compound	system	method	remark	centre energy of the second-lowest majority-spin Nb d band in the conduction band relative to Ev [eV]	second-lowest majority-spin Nb d resonant band minimum in the conduction band relative to the VBM [eV]	upper edge of the second-lowest majority-spin niobium d level in the conduction band above the valence-band maximum [eV]	niobium (Nb) d level filling, second-lowest majority-spin level in the conduction band [%]	Nb projection of the second-lowest majority-spin Nb d-like band in the CB [%]
ZnO (P63mc) with Nb on 1.39% of the Zn sites (5.9×10²⁰ cm⁻³)	periodic array of neutral dopants, at the undoped r2SCAN lattice, site symmetry m, no spin-orbit coupling	TASK on r²SCAN geometries	not checked against measurements; another form is close in energy, and other methods may prefer it	3.16	3.15	3.17	29	76